DFT results

formula  space group  theory  result
tetragonal InPdTiMg  No. 99  DFT (r2SCAN)  magnetisation 0.17 T; spin polarisation at Fermi level 20 %
Au4In3Sn2Sb  P3m1  hybrid DFT (HSE06)  theoretical band gap with spin-orbit coupling 0.00 eV
monoclinic V3NpCs2F12  No. 12  r2SCAN+U  resistivity times mean free path along worst axis 770 ×10⁻¹⁶ Ω m²; spin polarisation of current 100 %
hexagonal AlZnGd3S7  No. 173  DFT (r2SCAN)  electrons per atom (filled shells, Gd 5d) 1.7; electrons per atom (filled shells, Gd 4f) 7.1; band centre from the valence band top (filled shells, Gd 4f) -4.43 eV; electrons per atom (filled shells, Zn 3d) 10; band centre from the valence band top (filled shells, Zn 3d) -6.64 eV; electrons per atom (filled shells, Al 3p) 1.6
AgPdTe2  Pmma  DFT (r2SCAN)  mean Bader basin volume (Ag) 19.2 Å³; mean Bader basin volume (Pd) 17.8 Å³; mean Bader basin volume (Te) 28.5 Å³
tetragonal HgLi2O2  No. 139  r2SCAN + SOC  valence spin splitting 0.00 meV; valence spin splitting coefficient α 0.00 eV Å; conduction spin splitting 0.00 meV; conduction spin splitting coefficient α 0.00 eV Å
Mg2PtAl6  P-3m1  DFT (r2SCAN)  volume 17.7 Å³/atom
monoclinic Sn5Ti3S12  No. 6  r2SCAN+rVV10  bulk modulus 35 GPa
Ti5VZn4  P4/mmm  DFT (r2SCAN)  bulk modulus 124 GPa
monoclinic AcCeBaN3  No. 11  r2SCAN + SOC  r2SCAN gap with the coupling 0.93 eV
monoclinic C7H7NO2  No. 4  r2SCAN+rVV10  formation energy -0.30 eV/atom
orthorhombic ZnZr3  No. 51  DFT (r2SCAN)  width of hyperbolic range 0.00 eV; mean interband ε2 from 800 to 2500 nm 49